Task: estimate the DFT (r2SCAN) result for Na4SrSi3O9 (space group #155).
Answer: hole effective mass in the ab plane 15 m_0 and effective hole mass along the crystallographic c axis 7.6 m_0

Q: What does DFT (r2SCAN) give for RbO2H2F (space group #113)?
A: The hole effective mass in the ab plane is 11 m_0 and the effective hole mass along the crystallographic c axis is 29 m_0.

Task: estimate the DFT (r2SCAN) result for Cs3PO3F2 (space group Fmm2).
Answer: hole effective mass along a 3.2 m_0 and b-axis hole effective mass 34 m_0

Q: What does r2SCAN+rVV10 give for Rb4PtO2 (space group #166)?
A: The hole effective mass in the ab plane is 17 m_0 and the effective hole mass along the crystallographic c axis is 25 m_0.

Q: What does DFT (r2SCAN) give for NaScAs2O7 (space group #5)?
A: The b-axis hole effective mass is 3.2 m_0, the hole mass along an axis tilted 10° from [10−1] is 4.5 m_0 and the hole effective mass at 21° from the c* axis is 6.2 m_0.

Q: What does r2SCAN+U+rVV10 give for CsMoBr6 (space group C2/c)?
A: The hole mass 2° off the bc-plane normal is 4.3 m_0 and the hole effective mass perpendicular to that direction is 2.3 m_0.

Q: What does DFT (r2SCAN) give for Cm2MoN4 (space group #70)?
A: The effective hole mass along the crystallographic c axis is 0.97 m_0, the hole effective mass along a is 1.9 m_0 and the b-axis hole effective mass is 9.3 m_0.

Task: estimate the r2SCAN+rVV10 result for antimony oxybromide (space group #12).
Answer: mh* (2° from a) 0.36 m_0, b-axis hole effective mass 1.1 m_0 and hole effective mass at 2° from the c* axis 8.0 m_0

Q: What does r2SCAN+U give for TlUCl5 (space group #15)?
A: The mh* (2° from a) is 37 m_0 and the b-axis hole effective mass is 40 m_0.

Task: estimate the DFT (r2SCAN) result for TlCrO4Br (space group #12).
Answer: b-axis hole effective mass 1.1 m_0 and mh* (2° from a) 13 m_0

Q: What does DFT (r2SCAN) give for Fr2PdF5 (space group #123)?
A: The effective hole mass along the crystallographic c axis is 0.19 m_0.

Task: estimate the r2SCAN+rVV10 result for Cs2CaCe2S6 (space group C2/m).
Answer: b-axis hole effective mass 1.8 m_0, hole effective mass perpendicular to the bc plane 2.1 m_0 and effective hole mass along the crystallographic c axis 5.7 m_0

Task: estimate the DFT (r2SCAN) result for dysprosium aluminate (space group #62).
Answer: hole effective mass along a 1.8 m_0, b-axis hole effective mass 2.1 m_0 and effective hole mass along the crystallographic c axis 3.9 m_0

Q: What does DFT (r2SCAN) give for TiGeO4 (space group P21/c)?
A: The b-axis hole effective mass is 1.5 m_0, the mh* (29° from a) is 1.5 m_0 and the hole effective mass at 29° from the c* axis is 2.2 m_0.

Q: What does DFT (r2SCAN) give for RbEuO2 (space group #166)?
A: The hole effective mass in the ab plane is 1.4 m_0 and the effective hole mass along the crystallographic c axis is 27 m_0.

Task: estimate the r2SCAN+U+rVV10 result for Ca2MnBr6 (space group P-31m).
Answer: hole effective mass in the ab plane 20 m_0 and effective hole mass along the crystallographic c axis 30 m_0

Q: What does r2SCAN+rVV10 give for Tl2Pu2HfSe6 (space group C2/m)?
A: The mh* (2° from a) is 0.29 m_0, the b-axis hole effective mass is 0.98 m_0 and the hole effective mass at 2° from the c* axis is 16 m_0.

Q: What does r2SCAN+rVV10 give for CdIn2I2Br2 (space group #12)?
A: The hole mass 11° off the bc-plane normal is 0.85 m_0, the b-axis hole effective mass is 1.1 m_0 and the hole effective mass mh* at 11° from [001] is 1.4 m_0.

Q: What does DFT (r2SCAN) give for Sr3Cu2RhO9 (space group P-3m1)?
A: The hole effective mass in the ab plane is 2.8 m_0 and the effective hole mass along the crystallographic c axis is 12 m_0.

Task: estimate the DFT (r2SCAN) result for Ag2PbTiF8 (space group #10).
Answer: b-axis hole effective mass 4.7 m_0 and out-of-plane hole effective mass (⊥ ab) 9.6 m_0

Task: estimate the DFT (r2SCAN) result for CaCuCrS3 (space group #11).
Answer: b-axis hole effective mass 0.40 m_0 and hole effective mass perpendicular to the bc plane 6.5 m_0

Task: estimate the DFT (r2SCAN) result for Cu2BeSiSe4 (space group I-42m).
Answer: hole effective mass in the ab plane 0.66 m_0 and effective hole mass along the crystallographic c axis 0.63 m_0

Q: What does r2SCAN+rVV10 give for C5H4NI (space group Fdd2)?
A: The effective hole mass along the crystallographic c axis is 0.63 m_0, the hole effective mass along a is 6.9 m_0 and the b-axis hole effective mass is 9.3 m_0.

Q: What does r2SCAN+rVV10 give for C18H10N2S2 (space group Pmn21)?
A: The effective hole mass along the crystallographic c axis is 7.5 m_0.

Q: What does r2SCAN+rVV10 give for CsMgSbTe3 (space group #36)?
A: The hole effective mass along a is 0.29 m_0, the effective hole mass along the crystallographic c axis is 0.55 m_0 and the b-axis hole effective mass is 0.84 m_0.

Task: estimate the r2SCAN+rVV10 result for HgCdTe2 (space group R3m).
Answer: hole effective mass in the ab plane 0.47 m_0 and effective hole mass along the crystallographic c axis 0.72 m_0

Task: estimate the DFT (r2SCAN) result for hcp yttrium trihydride (space group #185).
Answer: hole effective mass in the ab plane 0.39 m_0 and effective hole mass along the crystallographic c axis 0.32 m_0

Q: What does r2SCAN+rVV10 give for RbAgPtBr6 (space group #149)?
A: The hole effective mass in the ab plane is 8.8 m_0 and the effective hole mass along the crystallographic c axis is 9.0 m_0.

Task: estimate the DFT (r2SCAN) result for barium uranate (space group #57).
Answer: b-axis hole effective mass 1.6 m_0, effective hole mass along the crystallographic c axis 3.0 m_0 and hole effective mass along a 7.5 m_0

Q: What does r2SCAN+rVV10 give for CsBiMgSe3 (space group P21/m)?
A: The b-axis hole effective mass is 0.48 m_0, the mh* (9° from a) is 1.7 m_0 and the hole effective mass at 9° from the c* axis is 9.9 m_0.

Q: What does r2SCAN+rVV10 give for C9H10NO9Tb (space group P-1)?
A: The hole effective mass mh* at 10° from [010] is 44 m_0.

Task: estimate the DFT (r2SCAN) result for Rb5KF6 (space group #12).
Answer: hole mass along an axis tilted 2° from [10−1] 3.6 m_0, b-axis hole effective mass 18 m_0 and hole mass along an axis tilted 2° from [101] 18 m_0